{"formula": "non-crystalline In–Ga–Zn oxide with [In]:[Ga]:[Zn] = 1:1:4", "case": "O atom (bonded to 2 In, 1 Ga and 1 Zn; 3.67 Å from the defect) at an O vacancy holding one H (charge +1; as H on metal; the missing O was bonded to 1 In and 3 Zn; nearest metals Zn at 1.7 Å, Zn at 1.9 Å, In at 2.2 Å, Zn at 2.5 Å and Ga at 3.6 Å)", "xc": "r²SCAN", "remark": "not checked against measurements; a learned potential made the glass; without the cell's charged background, about 0.2 eV higher per unit of positive charge; with the core hole its sign may differ", "initial-state contribution to the O 1s binding energy shift from the average over O atoms in the defect-free film [eV]": 0.48, "initial-state contribution to the O 1s binding energy shift, referenced to the same atom with no defect present [eV]": -0.01}
{"formula": "La substituting for Zr at the 180° domain wall on (010) in ferroelectric orthorhombic (Pca2_1) ZrO2", "case": "with the tetragonal pattern kept and the polar layers in register, charge -1, defect at (0, 0, 0) of the non-polar parent's cell, one defect per 54 Å² of wall, wall moving with oxygen staying in its cation tetrahedron", "xc": "r2SCAN on r2SCAN+rVV10 geometries", "remark": "not checked against measurements", "barrier to domain-wall motion in the defect-free reference, same wall area [eV]": 0.056}
{"formula": "gas-phase reaction Ge(NMe2)3(OiPr) → Ge(NMe2)3 + OiPr", "xc": "ωB97M-V//PBE0-D3(BJ)", "remark": "not checked against measurements", "DH_298 (bond dissociation enthalpy) [kJ/mol]": 383.8, "reaction Gibbs free energy at 298 K and 1 bar [kJ/mol]": 326, "reaction Gibbs free energy at 500 K and 1 bar [kJ/mol]": 284, "reaction Gibbs free energy at 700 K and 1 bar [kJ/mol]": 242}
{"formula": "OsSi", "sg": "Pm-3m", "case": "Os vacancy", "xc": "r²SCAN", "point-defect relaxation volume from a 108-site supercell calculation [Å^3]": -5.4}
{"formula": "gas-phase reaction Zn(OiPr)2 → ZnH(OiPr) + Me2CO", "xc": "PBE0-D3(BJ)", "imaginary frequency of the transition state (absolute value) [cm-1]": 615, "d(C-H) of the breaking bond in the transition state [Å]": 1.608, "d(Zn-O) of the breaking bond in the transition state [Å]": 1.994, "Zn-H distance of the forming bond at the TS [Å]": 1.641}
{"formula": "reaction Al(CH3)3* → Al(CH3)2* + CH3* on Al/Sc-terminated Al3Sc(111) precovered with 8.6 Cl per nm²", "case": "1.16 nm² cell", "xc": "rev-vdW-DF2", "Al–C distance in the transition state, breaking bond [Å]": 2.36, "rigid-slab imaginary frequency at the first-order saddle point, given as a positive number [cm-1]": 60, "net Bader charge on the adsorbate in the activated complex [e]": -0.24, "ZPE difference between transition state and initial state [eV]": 0.04}
{"formula": "alpha-quartz SiO2", "sg": "P3221", "case": "Hf on Si's site next to a vacancy of O, net spin 1 μB at charge +1 and 0 μB at charge 0", "xc": "r²SCAN", "remark": "one charge is never the lowest (negative U); such barriers missed their lab check, and real ones can be far lower", "Marcus barrier height for electron trapping at the defect with charge +1 [eV]": 1.96, "classical hole-capture energy barrier from the crossing of the configuration-coordinate curves, initial charge 0 [eV]": 0.05, "activation barrier for capture of a hole at charge 0, Marcus model [eV]": 0.02}
{"formula": "pristine β-Si3N4(0001)", "case": "etch step *NH + HF(g) → F (on 1 Si) + *NH-H (HF splitting its H-F bond; once the site has reacted with 1 HF), 1.50 nm² cell", "xc": "r2SCAN+rVV10", "remark": "the surface is metastable, as it has a lower form", "d(N–H) of the new bond in the product [Å]": 1.03}
{"formula": "transition state of the gas-phase silylation RuCp2 + SiH4 → Ru(SiH3)Cp + CpH", "case": "singlet path, step 1 of 2", "xc": "ωB97X-D3(BJ)", "ruthenium–carbon distance for the bond that the reaction cleaves [Å]": 2.15, "Ru-C MBO (bond broken on reaction)": 1.67, "hydrogen–silicon distance for the bond that the reaction cleaves [Å]": 1.52, "H-Si MBO (bond broken on reaction)": 0.75, "d(Ru–Si) for the bond formed by the reaction [Å]": 2.90, "MBO of the Ru–Si bond that forms in the reaction": 0.25}
{"formula": "clean amorphous InGaZnO4", "case": "C atom (bonded to 3 H and N; one of 2 alike) of intact adsorbed HNMe2, coverage 0.86 per nm²", "xc": "HSE06 ΔSCF on r2SCAN+rVV10 geometries", "remark": "its lab check passed, but had no case like this; one small patch, and a learned potential made the glass", "C 1s binding energy (referenced to the vacuum level of the adsorbate-free surface, calibrated to one measured line) [eV]": 292.10}
{"formula": "ZnS (zinc monosulfide)", "sg": "F-43m", "case": "non-dissociated screw dislocation, Burgers vector 1/2⟨110⟩, line along ⟨110⟩, core structure: shuffle set, in the middle of a six-membered ring, dipole array with cores 19 Å apart", "xc": "r²SCAN", "remark": "not checked against measurements", "E_core (r_c = b) [eV/Å]": 0.340, "dislocation energy per unit length, including core and elastic contributions [eV/Å]": 0.608, "Kb²/4π [eV/Å]": 0.237, "ΔV/L of the dislocation [Å³/Å]": 0.4}
{"formula": "gas-phase reaction Al(N(CH3)2)2Br → AlH(N(CH3)2)Br + CH3NCH2", "xc": "CCSD(T)//PBE0-D3(BJ)", "remark": "the same calculation in ωB97M-V missed its lab check on main-group barriers", "ΔH‡(298 K), single step [kJ/mol]": 179.2}
{"formula": "antiparallel bilayer of boron phosphide on WS2 midway between AbA Ba and AbA Cb stacking", "case": "sites lettered from the bottom, anions in capitals, strained to a common lattice", "xc": "HSE06-D3(BJ) on r2SCAN+rVV10 geometries", "remark": "not checked against measurements; sensitive to the layer spacing, which this method didn't relax", "energy relative to AbA Ba stacking [meV per unit cell]": -6.43}
{"formula": "h-boron nitride", "sg": "P63/mmc", "case": "carbon-hydrogen pair (C_N–H_i), at the measured lattice, charge 0, C3v symmetry, atom: the defect's H, with 1 C as neighbours", "xc": "r²SCAN", "highest single-atom vibrational wavenumber with all other atoms frozen [cm-1]": 2871, "single-atom vibrational frequency along the axis of intermediate stiffness with all other atoms frozen [cm-1]": 742, "single-atom vibrational frequency in the softest direction with all other atoms frozen [cm-1]": 739}
{"formula": "loss of one Cl atom from adsorbed SiCl2CH3 to the Mo(110) surface, leaving SiClCH3* and Cl*", "xc": "rev-vdW-DF2", "remark": "this method missed its lab check; further bonds break past the saddle; the top lies below the separated reactants or products", "activation energy from the adsorbed reactant [eV]": -0.01}
{"formula": "complexation reaction [CuF2(H2O)4] + F⁻ → [CuF3(H2O)]⁻ + 3 H2O in water", "xc": "r2SCAN-D4/SMD//B3LYP-D4 with no outer waters", "remark": "the same calculation in ωB97M-V/SMD missed its lab check; the method's mean absolute error on like measurements is 8.8 log units", "log10 of the complex formation constant at 25 °C": 12.1}
{"formula": "loss of one H atom from adsorbed CH2NH2 to the Ni(111) surface, leaving CHNH2* and H*", "xc": "harmonic transition-state theory on r2SCAN+rVV10//rev-vdW-DF2", "remark": "the same calculation in rev-vdW-DF2 missed its lab check on barriers", "200 °C forward rate constant, log10(k/s⁻¹)": 8.5, "300 °C forward rate constant, log10(k/s⁻¹)": 9.2, "400 °C forward rate constant, log10(k/s⁻¹)": 9.8, "log10(k_rev/s⁻¹) at 300 °C, per site at unit coverages": 8.0}
{"formula": "isolated Co atom on suspended pristine bilayer SiO2 (hexagonal)", "xc": "r2SCAN+rVV10", "remark": "not checked against measurements", "through-plane migration barrier across the sheet from the landing site [eV]": 0.00, "through-sheet diffusion barrier from the deepest site [eV]": 0.08}
{"formula": "RuAl", "sg": "Pm-3m", "case": "free-standing 0.63 nm thick (110) film, 3 atomic layers, with 7.9 Cl atoms/nm² adsorbed in an ordered layer on the top face, 300 K, current along [1-10]", "xc": "r²SCAN", "remark": "not checked against measurements; magnetic here, unlike the bulk, perhaps spuriously; functionals differ widely on its moments; the adsorbed atoms are so close that they probably repel and overlap", "G_ball/W (ΔE_F = -0.2 eV) [G₀/nm]": 5.20, "G_ball/W (ΔE_F = -0.1 eV) [G₀/nm]": 4.11, "G_ball/W (ΔE_F = +0.1 eV) [G₀/nm]": 3.28, "G_ball/W (ΔE_F = +0.2 eV) [G₀/nm]": 3.17}
{"formula": "isolated neutral Si–Os diatomic system", "case": "lowest electronic state found, positive if the Os end is positive", "xc": "scalar-relativistic r2SCAN", "permanent dipole moment (PDM) at R = 0.25 Å [D]": -0.77, "permanent dipole moment (PDM) at R = 0.3 Å [D]": -2.60, "permanent dipole moment (PDM) at R = 0.35 Å [D]": -2.54, "permanent dipole moment (PDM) at R = 0.4 Å [D]": -1.02, "permanent dipole moment (PDM) at R = 0.45 Å [D]": -0.08, "permanent dipole moment (PDM) at R = 0.5 Å [D]": 0.03}
{"formula": "fluorosilicate glass (SiOF) with 7 atomic percent fluorine (model composition Si36F8O68)", "case": "reaction Si-O + H2 → Si-H + H-O of one molecule with one Si-O bond, at one 1.62 Å bond picked as typical, with the attacked Si bonded to 4 O, and the leaving O to 2 Si at an angle of 150° to the bond", "xc": "rev-vdW-DF2 on r2SCAN+rVV10 geometries", "remark": "the same calculation in r2SCAN+rVV10 missed its lab check on reaction energies; the glass is a bond-switching model", "energy of reaction from the separated gas molecule and glass, negative when energetically favored [eV]": 1.16}
{"formula": "fully strained (unrelaxed in-plane) epitaxial Pd layer on Nb(100)", "xc": "r2SCAN+rVV10", "ε_∥ vs. own fcc (100) (+ tensile, − compressive) [%]": 19.7, "in-plane misfit strain with respect to bcc (100) of the same atomic volume (positive in tension) [%]": 6.7}
{"formula": "reaction hfac* + O* → CF3C(O)CC(CF3)O* + OH* on Rh(211)", "case": "hfac: hexafluoroacetylacetonate", "xc": "harmonic transition-state theory on r2SCAN+rVV10//rev-vdW-DF2", "remark": "the same calculation in rev-vdW-DF2 missed its lab check on barriers; the barrier may be too low, as DFT didn't follow the whole path; the slab's lower magnetic state isn't used", "log₁₀(k_1/s⁻¹), forward step, per site with θ = 1 for each adsorbed reactant, T = 200 °C": -1.7, "log₁₀(k_1/s⁻¹), forward step, per site with θ = 1 for each adsorbed reactant, T = 300 °C": 1.0, "log₁₀(k_1/s⁻¹), forward step, per site with θ = 1 for each adsorbed reactant, T = 400 °C": 2.9, "log10(k_rev/s⁻¹) at 300 °C, per site at unit coverages": 1.4}
{"formula": "W substituting for Ti in amorphous Ti47N33O20", "case": "mean over sites", "xc": "r²SCAN", "remark": "not checked against measurements; a learned potential made the glass", "formation energy of the substitutional atom, bulk W and Ti references [eV]": 3.05}